Computed values

At the HISS level, a-In₂O₃ containing one V_O (180-atom sample no. 2, Fermi level at the conduction band minimum, against ½O2) (remark: a learned potential made the glass; not checked against measurements; corrected for the glass's own relaxation) shows a lowest formation energy plus long-range migration barrier (charge +2) of 3.15 eV. At the r²SCAN-D4/SMD//B3LYP-D4 with 12 explicit outer waters level, the aqueous complexation reaction [Au(H₂O)₄]³⁺ + C₂H₂N₃⁻ = [Au(C₂H₃N₃)(OH)(H₂O)₂]²⁺ + H₂O (ligand, in any protonation state: 1,2,4-triazole) (remark: the same calculation in ωB97M-V/SMD missed its lab check; the method's mean absolute error on like measurements is 1.9 log units) shows a log10 of the binding constant at 25 °C of 19.2. According to HSE06 on r²SCAN geometries, an O atom (neighbours Ga at 1.82 Å (which has 4 O), Zn at 1.97 Å (4 O), In at 2.15 Å (6 O); 2.62 Å from the defect) at an O vacancy holding one H (charge -1; as H on metal; the missing O was bonded to 1 In, 1 Ga and 1 Zn; nearest metals In at 2.0 Å, Zn at 2.1 Å, Ga at 2.6 Å, Ga at 3.2 Å and Zn at 3.5 Å) in amorphous oxide with a metal composition of In:Ga:Zn = 1:2:1 (remark: such values missed their lab check; a learned potential made the glass; metals trap two of the electrons, and in HSE06 such forms are almost never as stable as charge +1; includes a lasting rearrangement of the glass; the sign means little, as η is near 1) has a quadrupole coupling C_Q of ¹⁷O of -3.90 MHz and a field-gradient asymmetry η of 0.99. At the B2GP-PLYP-D3(BJ)//ωB97X-D3(BJ) level, the gas-phase dissociation SnCl2(PMe3) → SnCl(PMe3) + Cl (remark: not checked against measurements) shows a bond dissociation energy at 0 K of 3.99 eV. According to RPBE ΔSCF on r²SCAN+rVV10 geometries, an O atom (bonded to 3 Ru of the surface; one of 2 alike) of reacted RuO4 (split into O2Ru (on Ru) and 2 × O (on Ru)) on bare Ru(0001) (coverage 0.99 per nm²) (remark: its lab check passed, but had no case like this; other products may be lower) has a core-level O 1s binding energy (from the Fermi level, calibrated to one measured line) of 530.33 eV. At the LAK on r²SCAN geometries level, an O atom (bonded to 1 In, 1 Ga and 1 Zn; 3.01 Å from the defect) at an O vacancy (charge 0; the missing O was bonded to 3 In and 1 Ga; nearest metals Ga at 1.4 Å, In at 1.9 Å, In at 2.2 Å, In at 2.6 Å and Ga at 3.4 Å) in amorphous InGaZnO₄ (a-InGaZnO₄) (remark: such values missed their lab check; a learned potential made the glass) shows a quadrupole coupling C_Q of ¹⁷O of 5.57 MHz. According to PBE0-D3(BJ), the gas-phase reaction TiHCl3 → TiCl3 + H (remark: not checked against measurements) has a bond dissociation enthalpy at 298 K of 198.5 kJ/mol and a reaction entropy at 298 K and 1 bar of 112 J/(mol K). At the r²SCAN+rVV10 level, a free-standing (1̄11) slab of monoclinic (P21/c) HfO₂ with 5 cation layers (with 4 × (O added as a peroxide) on each face per 44 Å² cell) (remark: not checked against measurements) shows a surface stress along the cell's 6.69 Å edge (positive if tensile) of -1.57 N/m, a surface stress perpendicular to the cell's 6.69 Å edge (positive if tensile) of -2.29 N/m and a magnitude of the shear surface stress along the cell's 6.69 Å edge of 0.15 N/m. At the r²SCAN+rVV10//rev-vdW-DF2 level, Ir(cyclo[C(CHCH3)CHCHCHCH]) adsorbed on Si-terminated IrSi(011) (axes b < a < c) (remark: the same calculation in rev-vdW-DF2 missed its lab check) shows a formation energy (against Ir(s), CH4(g) and H2(g)) of 6.31 eV. According to r²SCAN, an In atom (neighbours O at 2.04, 2.08, 2.08, 2.24 and 2.25 Å; nearest metal Ga at 3.06 Å; 5.02 Å from the defect) at an O vacancy (charge +1; the missing O was bonded to 3 Ga; nearest metals Ga at 1.7 Å, Ga at 1.8 Å, Ga at 1.9 Å, Zn at 3.5 Å and Zn at 3.5 Å) in amorphous oxide with a metal composition of In:Ga:Zn = 1:3:2 (remark: a learned potential made the glass; this form is never the stable one in HSE06) has a net s spin on the atom (in its PAW sphere) of 0.002 electrons, a net p spin on the atom (in its PAW sphere) of 0.001 electrons and a net d spin on the atom (in its PAW sphere) of 0.001 electrons. At the r²SCAN ΔSCF level, the nearest metal to an H on metal at an O vacancy holding one H (charge -1; with two electrons trapped on metals) in amorphous oxide with a metal composition of In:Ga:Zn = 2:1:1 (remark: not checked against measurements; a learned potential made the glass; without the cell's charged background, about 0.2 eV higher per unit of positive charge; most sites may ionize in a larger cell; some sites aren't minima in HSE06; some sites include a lasting rearrangement of the glass; most sites are probably less stable than at charge +1) shows a core-level Ga 2p binding-energy shift (relative to its element's mean in the defect-free film, mean over 6 sites where that is Ga) of 0.04 eV, a core-level Ga 2p binding-energy shift (relative to its element's mean in the defect-free film, lowest of 6 sites where that is Ga) of -0.45 eV and a core-level Ga 2p binding-energy shift (relative to its element's mean in the defect-free film, highest of 6 sites where that is Ga) of 0.29 eV. According to harmonic transition-state theory on RPBE//rev-vdW-DF2, the reaction CC(C)O* → CCO* + C* on Mo(321) has a log10 of the forward rate constant in s⁻¹ (200 °C) of 3.7, a log10 of the forward rate constant in s⁻¹ (300 °C) of 5.5, a log10 of the forward rate constant in s⁻¹ (400 °C) of 6.7 and a log10 of the backward rate constant in s⁻¹ (300 °C, per site at unit coverages) of 1.5. According to r²SCAN molecular dynamics, one impact of a neutral 25 eV Ar atom on initially clean buckled-dimer Si(100)-p(2×2) with 10.2 Cl atoms added per nm² (incident along the normal, aimed at a point 0.1 Å from the highest Si atom, on a line that passes 1.85 Å from Cl 1.0 Å above the top and 0.10 Å from Si at the top, slab at 0 K, depths below the host's highest atom, negative above it) (remark: one trajectory, not a mean) has a depth of the projectile (at 1.2 fs) of -4.20 Å, a depth of the projectile (at 7.1 fs) of -3.55 Å, a depth of the projectile (at 13.1 fs) of -2.90 Å, a depth of the projectile (at 19.2 fs) of -2.26 Å, a depth of the projectile (at 26.5 fs) of -1.63 Å and a depth of the projectile (at 30.4 fs) of -1.42 Å. According to optB88-vdW//r²SCAN+rVV10, tricarbonyl(cycloheptatriene)molybdenum adsorbed on a full inhibitor layer of 3-hexyne (bound by hexyne → C6H9* + ½ H2; 3.4 per nm²), less one molecule per cell, on clean W(110) (1.48 nm² cell) (remark: not checked against measurements; it binds more strongly between the inhibitors) has a molecular adsorption energy (negative if bound) of -0.86 eV. At the LAK with a full core hole on r²SCAN geometries level, an O atom (neighbours Ga at 1.84 Å (which has 4 O), In at 2.11 Å (5 O), In at 2.21 Å (6 O); 2.57 Å from the defect) at an O vacancy (charge 0; the missing O was bonded to 2 In and 2 Ga; nearest metals Ga at 1.8 Å, In at 1.9 Å, Ga at 2.2 Å, In at 2.7 Å and Ga at 3.3 Å) in amorphous In-Ga oxide (In:Ga = 3:1) (1 eV broadening, energy scale calibrated to ZnO's measured peak) (remark: such values missed their lab check; a learned potential made the glass; it may ionize in a larger cell) shows an onset of the O K-edge absorption (where the cross-section reaches 0.25 Mb) of 531.64 eV, a centroid of the O K-edge absorption (over 528 to 548 eV) of 538.46 eV, a peak energy of the O K-edge absorption (1st of 3 peaks) of 533.1 eV, a peak energy of the O K-edge absorption (2nd of 3 peaks) of 537.7 eV and a peak energy of the O K-edge absorption (3rd of 3 peaks) of 542.4 eV. According to RPBE-D3//r²SCAN+rVV10, dicobalt hexacarbonyl tert-butylacetylene adsorbed on bare α-Al2O3(0001) (coverage 0.73 per nm², intact) (remark: not checked against measurements; a bond of the surface opens) has an adsorption energy (negative if bound) of -1.59 eV. According to transition-state theory on optB88-vdW//r²SCAN+rVV10 (no better than guessing on published processes), the initial uptake of dicarbonyl(methylcyclopentadienyl)(nitrosyl)molybdenum after the inhibitor (dimethylamino)trimethylsilane (100 Pa; a layer with a one-molecule gap in each cell wherever it stays) on bare W(110) versus amorphous Si₃N₄ with 4.3 NH₂ and 4.3 NH per nm² (precursor at 10 Pa) (remark: r2SCAN+rVV10 missed its lab check on sticking probabilities; first steps on ideal surfaces, not a film's selectivity; one patch of a glass that a learned potential made; the slab has a lower form; this approach missed its lab check on selectivity; uptake on W(110) may be too high) has a log10 of the uptake rate on W(110) over that on Si3N4 (150 °C) of 9.8, a log10 of the uptake rate on W(110) over that on Si3N4 (250 °C) of 9.0 and a log10 of the uptake rate on W(110) over that on Si3N4 (350 °C) of 8.4. At the r²SCAN+rVV10 level, bis(ethylcyclopentadienyl)ruthenium adsorbed on a full inhibitor layer of diethyl sulfide (bound by Et2S → C4H9S* + ½ H2; 2.7 per nm²) on clean Cu(111) (1.48 nm² cell) shows a shortest distance from the molecule's H to an inhibitor's H of 2.26 Å, a height of the precursor's Ru above the undisturbed layer's top heavy atom of 3.2 Å and a net Bader charge of the adsorbed molecule of 0.00 e. According to ωB97M-V//ωB97X-D3(BJ), gaseous MoCp(CO)2(NO) (name: dicarbonyl(cyclopentadienyl)(nitrosyl)molybdenum) (remark: not checked against measurements; the double hybrid and the other functionals disagree) has a vertical ionization energy of 7.74 eV and an adiabatic ionization energy of 7.39 eV. According to ωB97M(2)//PBE0-D3(BJ), the gas-phase reaction TiCp(NMe2)3 + H2O → Ti(NMe2)3(OH) + CpH (remark: not checked against measurements) has a reaction enthalpy at 298 K of 19.3 kJ/mol. According to ωB97M(2)//PBE0-D3(BJ), the gas-phase reaction WO2HI → WO2 + HI (remark: not checked against measurements) has a reaction enthalpy at 298 K of 374.1 kJ/mol. At the HSE level, the point defect Si_Ga in zinc-blende gallium(III) phosphide (in its lowest form at each charge) (remark: not checked against measurements) shows a relaxation volume (charge +1, Fermi level at the valence band top) of -3.2 Å³, a relaxation volume (charge +1, Fermi level at the conduction band bottom) of -6.4 Å³, a slope of the formation energy with tensile biaxial strain in the (001) plane (charge +1, Fermi level at the valence band top) of 20 meV/% and a slope of the formation energy with tensile strain under uniaxial stress along [110] (charge +1, Fermi level at the valence band top) of 10 meV/%. According to HSE06 on r²SCAN geometries, an O atom (neighbours Zn at 1.91 Å (which has 4 O), Zn at 2.01 Å (3 O), Zn at 2.05 Å (4 O), Zn at 2.19 Å (4 O); 3.65 Å from the defect) at an O vacancy holding one H (charge 0; as H on metal; the missing O was bonded to 2 Ga and 2 Zn; nearest metals Ga at 1.8 Å, Zn at 2.6 Å, Zn at 2.8 Å, Zn at 3.3 Å and Ga at 3.4 Å) in amorphous Ga-Zn oxide (Ga:Zn = 1:2) (remark: not checked against measurements; a learned potential made the glass; this form is never the stable one in HSE06) has an isotropic ¹⁷O hyperfine coupling of -44.3 MHz, a principal ¹⁷O hyperfine value (smallest in size) of -31.3 MHz, a principal ¹⁷O hyperfine value (middle in size) of -31.5 MHz and a principal ¹⁷O hyperfine value (largest in size) of -70.1 MHz. At the PBEsol on r²SCAN+rVV10 geometries level, bulk PbZr₀.₅Ti₀.₅O₃ with the polar tetragonal P4mm structure (ordered alloy, stress-free) (remark: not checked against measurements) shows an optical permittivity normal to (001) of 6.25.